[r2SCAN-L] tetragonal TiWMo2Si8 (titanium tungsten molybdenum silicide) [P4/mmm], Ag_{Mo}, on 1 of 8 sublattice sites (remark: doubtful: it includes the strain energy of another functional's geometry): substitution energy E_sub = 4.12 eV
[PBEsol+SOC] monoclinic HoH2O2Cl [P2_1/m], (010) slab, slab thickness = 3.6 Å (remark: doubtful: differences from other cells or methods may come from unequal k-meshes, smearings or other settings): largest single-atom μ_orb (magnitude) = 3.415 μ_B
[MVS] trigonal TiHf4NbC6 (titanium hafnium niobium carbide) [P3m1], W_{Hf} (site 1 of 4), on 1 of 16 sublattice sites: D(E) averaged from about 0.4 eV below to about 0.4 eV above E_F = 0.184 states/eV per atom
[r²SCAN] hexagonal Sc3ZnAl3Ge2 (scandium zinc aluminum germanide) [P-62m], (10-10) slab, slab thickness = 5.9 Å: D(E) averaged from about 0.2 eV below to about 0.2 eV above E_F = 0.374 states/eV per atom
[PET-OMAD-S (machine-learned potential)] SrMgIrGe2 [I-4m2], Sb substituting for Ge, 1 in 10: substitution energy E_sub = -0.01 eV
[LDA] orthorhombic RbBeF3 (rubidium beryllium fluoride) [P2_12_12_1], (001) slab, slab thickness = 12.5 Å (remark: doubtful: it includes the strain energy of another functional's geometry): surface energy σ = 0.37 J m⁻²
[rVV10] orthorhombic ordered RuCl2.5Br0.5 [Amm2], S_{Cl} (site 1 of 3), on 1 of 20 sublattice sites: substitution energy E_sub = 0.64 eV
[GGA-PBEsol] Cr2AlB2 MAB phase, substitutional vanadium impurity at the Cr site, 25% V-doped: D(E) averaged from about 0.4 eV below to about 0.4 eV above E_F = 0.669 states/eV per atom